{"compound": "AlCpI2 adsorbed on Al/Ni-terminated NiAl(110)", "method": "rev-vdW-DF2", "remark": "some starts fell apart, so it may be short-lived", "d_max(Al-I) within the adsorbate [Å]": 2.79}